DFT results

## CaPdIn in Pnma, no. 62
DFT-r2SCAN results
resistivity at 300 K of a square wire 8 nm wide in r2SCAN: 22.2 μΩ cm